Compound	Symmetry	Case	Method	Result
Sc6SiSe3S2	C2/m	(010) surface, 16.8 Å film	HSEsol	density of states N(E) averaged over approximately EF ± 0.2 eV 0.409 states/eV per atom
Fe5CoPt4	Pmmm	(110) slab, 6.5 Å thick	PBEsol	density of states N(E) averaged over approximately EF ± 0.2 eV 1.004 states/eV per atom; spin polarization near the Fermi level -56.29 %; maximum atom-resolved spin moment 3.048 μ_B
Ta3Nb4Rh	-	(110) slab, ~9 Å thick, outermost Nb replaced by Mo	PBEsol	density of states N(E) averaged over approximately EF ± 0.2 eV 1.040 states/eV per atom
YCuBi2	P4/nmm	(101) slab, 8.1 Å thick	r2SCAN+SOC	density of states N(E) averaged over approximately EF ± 0.2 eV 0.212 states/eV per atom